Computed values

| formula | space group | functional | remark | energy of mixing from TaGa and VGa in the Cmcm structure [meV/atom] |
|---|---|---|---|---|
| TaVGa₂ | Pm | r2SCAN+rVV10+SOC | doubtful: it includes the strain energy of another functional's geometry | 92.18 |